formula  symmetry  case  theory  remark  result
gaseous AsMe2Ph  -  name: dimethyl(phenyl)arsine  ωB97M-V without VV10//ωB97X-D3(BJ)  not checked against measurements  mean static electronic polarisability 19.1 Å^3
InGaZnO4  No. 10  Li_{Zn}–V_{O} center, Ga and Zn ordered in rows, charge 0, spin 1/2, on the O site with 3 In and 1 Zn at a mean 2.12 Å, about Cs symmetry, nucleus: Zn with 4 O at 1.97 to 2.03 Å, 4.85 Å from the atom with the most spin  r2SCAN on HSE06 geometries  this charge is never the stable one; the isotropic part lacks core polarization  isotropic hyperfine coupling constant of ⁶⁷Zn 11.2 MHz; ⁶⁷Zn dipolar hyperfine coupling T (A∥ = a_iso + 2T) 0.41 MHz
atomic I adsorbed on Al/Ir-terminated IrAl(110)  -  -  rev-vdW-DF2  this method missed its lab check on binding energies  harmonic free energy of adsorption at 10 Pa and 200 °C -1.94 eV; harmonic free energy of adsorption at 10 Pa and 300 °C -1.73 eV; harmonic free energy of adsorption at 10 Pa and 400 °C -1.53 eV
the aqueous cleavage of the Hf-O bond of Hf(OH)3-OZr(OH)3 (a cluster model of doped or mixed HfO2) by H2O2 (keeping its O-O bond)  -  3 further explicit waters, etchant at 1 mol/L, a path on which the metal first binds the new group  ωB97M-V/SMD//B3LYP-D4  this method missed its lab check; the metal has fewer neighbors than in many solids, so may react far more easily than its film; the metal may hold too few waters; ωB97M-V's barriers on metals are below measured ones; forms with a further bridge, which can be much lower, were left out  largest free energy barrier at 25 °C measured from the reactants or any preceding minimum 57.1 kJ mol⁻¹; log10(k_Eyring/s⁻¹) per bond at 25 °C with 1 mol/L etchant 2.8
beta-Si3N4  -  vanadium substituting for Si  DD-RSH-CAM  -  nearest-neighbour V–N distance, charge state -2 1.99 Å; off-center displacement of V (charge state -2) 0.16 Å
HCl adsorbed on the Al/Ni termination of NiAl(110)  -  -  detailed balance with unit sticking on r2SCAN+rVV10//rev-vdW-DF2  the same calculation in rev-vdW-DF2 missed its lab check on binding energies  common logarithm of the desorption rate coefficient k_des in s⁻¹ at 200 °C 11.6; common logarithm of the desorption rate coefficient k_des in s⁻¹ at 300 °C 11.9; common logarithm of the desorption rate coefficient k_des in s⁻¹ at 400 °C 12.1
gas-phase reaction Li(OiPr) → LiH + Me2CO  -  -  ωB97M(2)//PBE0-D3(BJ)  not checked against measurements  heat of reaction at 298 K (ΔH, negative if exothermic) 192.0 kJ mol⁻¹
XeF2 on mono-Cl-terminated Ge(100)-(2×1), both dimer atoms carrying one Cl each  -  coverage 0.78 per nm², reacted: split into Xe (unbound) and 2 × F (on Ge), 2 Xe-F bonds opened  rev-vdW-DF2//r2SCAN+rVV10  not checked against measurements; other products may be lower  adsorption energy with surface reaction, referenced to the gas-phase molecule (exothermic negative) -4.62 eV
antipolar orthorhombic (Pbca) ZrO2 with Al on 6.25% of the cation sites and compensating vacancies on 1.56% of the O sites  -  clamped to the polar phase's (111) plane at -2% biaxial strain, in its own lowest orientation, one quasi-random Zr30Al2O63 cell  HSE06 on r2SCAN+rVV10 geometries  not checked against measurements  calculated bandgap (counting any defect levels) 5.33 eV
reactant complex of the gas-phase oxidative addition RhCp(CO) + SiH2Cl2 → Rh(SiH2Cl)CpCl(CO)  -  singlet  ωB97X-D3(BJ)  -  scissile Si–Cl bond distance 2.08 Å; Si–Cl Mayer BO (bond cleaved in the reaction) 1.00; distance between the Rh and Si atoms that become bonded in the reaction 3.16 Å; Mayer bond order of the new Rh–Si bond made by the reaction 0.10; distance between the Rh and Cl atoms that become bonded in the reaction 2.42 Å; Mayer bond order of the new Rh–Cl bond made by the reaction 0.39
alpha-quartz SiO2  P3221  Cd on Si's site, net spin 1 μB at charge -1 and 0 μB at charge -2  r2SCAN meta-GGA  such energies were too low in their lab check  classical (Franck-Condon) emission energy for radiative electron capture at charge -1 3.30 eV; E_abs for electron photoemission to the conduction band from q = -2 (vertical) 4.67 eV; vertical luminescence energy for valence-band hole capture, initial defect charge -2 1.94 eV; vertical absorption energy for exciting a valence band electron to the defect at charge -1 3.31 eV
CCCHCHCCO(a) → CCHCHCC(a) + CO(a) on the molybdenum (111) surface  -  -  harmonic transition-state theory on rev-vdW-DF2  this method missed its lab check on barriers; the saddle has no imaginary mode on a rigid slab  log10 of the rate constant of the forward reaction in s⁻¹ at 200 °C 5.8; log10 of the rate constant of the forward reaction in s⁻¹ at 300 °C 7.2; log10 of the rate constant of the forward reaction in s⁻¹ at 400 °C 8.1